First-principles data

| crystal | space group | case | functional | remark | result | experimental value |
|---|---|---|---|---|---|---|
| TiSiN | I41md | - | r2SCAN meta-GGA | - | electronic DOS in a window of about ±0.2 eV centered on the Fermi energy 0.271 states/eV per atom; spin polarization around the Fermi energy 28.92 %; largest atomic spin magnetic moment 0.726 μB | - |
| AuInSeTe | #160 | - | DFT (PBE) | - | electronic DOS in a window of about ±0.2 eV centered on the Fermi energy 0.560 states/eV per atom; mean magnitude of the group velocity on the Fermi surface 6.467 10⁵ m/s | - |
| N$_2$TaW | #187 | - | DFT (PBEsol) | - | electronic DOS in a window of about ±0.2 eV centered on the Fermi energy 0.408 states/eV per atom; mean magnitude of the group velocity on the Fermi surface 5.549 10⁵ m/s; isotropically averaged Drude plasma energy 5.946 eV; intraband plasma energy for polarisation parallel to the basal plane 5.930 eV; bare c-axis plasma frequency ω$_p$,c 5.979 eV; product of resistivity and electron mean free path, averaged over directions 8.454 10⁻¹⁶ Ω m² | - |
| CoNi2Si6 | P-3m1 | - | DFT (PBE) | - | electronic DOS in a window of about ±0.2 eV centered on the Fermi energy 0.201 states/eV per atom | - |
| Ge2C3 | R3m | on the lattice of Si2C3 | SCAN | - | electronic DOS in a window of about ±0.2 eV centered on the Fermi energy 0.125 states/eV per atom | - |
| TiCo | P-6m2 | - | DFT-LDA | - | electronic DOS in a window of about ±0.2 eV centered on the Fermi energy 1.341 states/eV per atom; mean magnitude of the group velocity on the Fermi surface 2.260 10⁵ m/s | - |
| L10 FeNi | - | - | DFT-LDA | - | electronic DOS in a window of about ±0.2 eV centered on the Fermi energy 0.686 states/eV per atom; mean magnitude of the group velocity on the Fermi surface 4.304 10⁵ m/s; spin polarization around the Fermi energy -37.09 %; largest atomic spin magnetic moment 2.538 μB | Fe0.5Ni0.5 (alloy, Fm-3m): ordered moment = 2.54 μB (single crystal, for Fe, 300 K, disordered, neutron scattering) |
| Ga$_2$Ge$_2$Se$_5$ | #164 | - | DFT-LDA | - | electronic DOS in a window of about ±0.2 eV centered on the Fermi energy 0.194 states/eV per atom | - |
| Co$_3$CuNi$_4$ | #99 | - | DFT (PBE) | - | electronic DOS in a window of about ±0.2 eV centered on the Fermi energy 1.225 states/eV per atom; spin polarization around the Fermi energy -72.67 %; largest atomic spin magnetic moment 1.735 μB | - |
| rock-salt lutetium monosulfide | #225 | - | r2SCAN+rVV10 | - | electronic DOS in a window of about ±0.2 eV centered on the Fermi energy 0.390 states/eV per atom; mean magnitude of the group velocity on the Fermi surface 9.868 10⁵ m/s | - |
| Mo$_2$NiSi$_4$Ti | #6 | under uniaxial strain of -3% in the [100] direction, other dimensions fixed | rev-vdW-DF2 | - | electronic DOS in a window of about ±0.2 eV centered on the Fermi energy 0.485 states/eV per atom | - |
| ordered PtGe$_{0.5}$Si$_{0.5}$ | #11 | ε$_{biax}$ = +1% in the (001) plane | DFT-LDA | - | electronic DOS in a window of about ±0.2 eV centered on the Fermi energy 0.252 states/eV per atom | - |
| S$_2$Se$_2$SnW | #156 | - | DFT-LDA | - | electronic DOS in a window of about ±0.2 eV centered on the Fermi energy 0.240 states/eV per atom | - |
| CeZn5 | P6/mmm | +1.2% biaxial strain in the (11-20) plane | DFT (PBEsol) | doubtful | electronic DOS in a window of about ±0.2 eV centered on the Fermi energy 1.258 states/eV per atom; spin polarization around the Fermi energy 56.32 % | - |
| O$_3$VY | #74 | -2% uniaxial deformation along [010] | DFT (PBEsol) | - | electronic DOS in a window of about ±0.2 eV centered on the Fermi energy 0.547 states/eV per atom; spin polarization around the Fermi energy 97.47 %; largest atomic spin magnetic moment 1.754 μB; strain energy per atom 3.267 meV/atom; tension-positive uniaxial stress -4.508 GPa | unstrained O3VY (phase not stated): ordered moment = 1 μB (for V, C-type phase between 77 and 116 K, noncollinear, neutron scattering) |
| CoCu$_4$NiSn$_2$ | #38 | -1.2% uniaxial deformation along [001] | DFT-LDA | - | electronic DOS in a window of about ±0.2 eV centered on the Fermi energy 0.568 states/eV per atom; strain energy per atom 0.869 meV/atom; tension-positive uniaxial stress -1.825 GPa | - |
| α-titanium | - | - | WC | - | electronic DOS in a window of about ±0.2 eV centered on the Fermi energy 1.062 states/eV per atom; mean magnitude of the group velocity on the Fermi surface 2.775 10⁵ m/s; E − E$_{bcc}$ -96.55 meV/atom | - |
| Cr$_3$HfN$_4$ | #65 | - | DFT (PBEsol) | - | electronic DOS in a window of about ±0.2 eV centered on the Fermi energy 0.607 states/eV per atom; spin polarization around the Fermi energy 45.98 %; largest atomic spin magnetic moment 2.521 μB | - |
| diplatinum silicide (Pt$_2$Si) | #194 | under 12 GPa | DFT (PBEsol) | - | electronic DOS in a window of about ±0.2 eV centered on the Fermi energy 0.475 states/eV per atom | - |
| MnPt$_3$ | #221 | in the unit cell of MnCo$_3$ | DFT (PBEsol) | - | electronic DOS in a window of about ±0.2 eV centered on the Fermi energy 1.080 states/eV per atom; largest atomic spin magnetic moment 0.000 μB | unstrained MnPt3 (Cu3Au type, Pm-3m): ordered moment = 3.6 μB (for Mn, 77 K, neutron diffraction and magnetization) |
| AsBInN | #156 | in the unit cell of InBNP | DFT-LDA | - | electronic DOS in a window of about ±0.2 eV centered on the Fermi energy 0.363 states/eV per atom | - |
| ordered MnS$_{0.5}$Te$_{0.5}$ | #166 | - | DFT (PBE) | doubtful | electronic DOS in a window of about ±0.2 eV centered on the Fermi energy 0.225 states/eV per atom | - |
| β-tin silicon | - | - | r2SCAN meta-GGA | - | electronic DOS in a window of about ±0.2 eV centered on the Fermi energy 0.331 states/eV per atom; mean magnitude of the group velocity on the Fermi surface 13.09 10⁵ m/s | - |
| Hf$_5$Ta | #189 | in the unit cell of ScHf$_5$ | LDA (VWN) | - | electronic DOS in a window of about ±0.2 eV centered on the Fermi energy 1.228 states/eV per atom | - |
| silver gallium telluride (AgGaTe$_2$) | #160 | - | rev-vdW-DF2 | - | electronic DOS in a window of about ±0.2 eV centered on the Fermi energy 0.587 states/eV per atom; mean magnitude of the group velocity on the Fermi surface 6.231 10⁵ m/s | - |
| WPt | P4/mmm | - | DFT (PBEsol) | - | electronic DOS in a window of about ±0.2 eV centered on the Fermi energy 0.787 states/eV per atom; mean magnitude of the group velocity on the Fermi surface 4.428 10⁵ m/s | - |
| NiRuAl6 | P-6m2 | - | DFT (PBE) | - | electronic DOS in a window of about ±0.2 eV centered on the Fermi energy 0.355 states/eV per atom | - |
| copper(II) selenide (CuSe) | #129 | under uniaxial strain of -2.25% in the [100] direction, other dimensions fixed | DFT-LDA | - | electronic DOS in a window of about ±0.2 eV centered on the Fermi energy 0.650 states/eV per atom; mean magnitude of the group velocity on the Fermi surface 4.927 10⁵ m/s | - |
| AgAl$_2$Cu$_5$ | #166 | - | rev-vdW-DF2 | - | electronic DOS in a window of about ±0.2 eV centered on the Fermi energy 0.272 states/eV per atom | - |
| CuN$_2$Si | #187 | - | r2SCAN+D3(BJ) | - | electronic DOS in a window of about ±0.2 eV centered on the Fermi energy 0.237 states/eV per atom; mean magnitude of the group velocity on the Fermi surface 6.061 10⁵ m/s | - |
| rock-salt yttrium antimonide | - | - | DFT (PBE) | - | electronic DOS in a window of about ±0.2 eV centered on the Fermi energy 0.143 states/eV per atom; G$_{Hill}$ 35.16 GPa; aggregate Young's modulus Y (VRH) 88.45 GPa; C11 146.9 GPa; C12 17.77 GPa; C44 22.83 GPa | - |
| CoNiSn$_8$ | #21 | - | DFT (PBE) | - | electronic DOS in a window of about ±0.2 eV centered on the Fermi energy 0.435 states/eV per atom | - |